First-principles data

| formula | space group | system | method | result |
|---|---|---|---|---|
| tetragonal SrHfO3 | I4/mcm | +0.75% biaxial strain in the (110) plane | DFT (r2SCAN) | minimum optical phonon frequency ω_min at the Γ point (imaginary modes negative) -70.24 cm⁻¹; average high-frequency dielectric constant 4.082; isotropically averaged refractive index n(λ → ∞) 2.021 |
| Ba2LaNbO6 | R-3 | - | DFT (PBEsol) | minimum optical phonon frequency ω_min at the Γ point (imaginary modes negative) 31.19 cm⁻¹; average high-frequency dielectric constant 4.939; isotropically averaged refractive index n(λ → ∞) 2.222; linear birefringence (e-ray index minus o-ray index) -0.029 |